Calculations on Sc3BN4 (R-3m, no. 166) with PBEsol yield a volume of 9.7 Å³ per atom.